Calculated properties

Compound & Symmetry & System & Functional & Distance from tellurium to the furthest atom in its first coordination sphere [angstrom] & ⟨ε$_{⊥}$⟩ [%] \\
\hline
ordered Sn$_{0.2}$Ge$_{0.8}$Te & Cm, monoclinic & +2% [100] uniaxial strain & PBEsol & 3.249 & -0.398 \\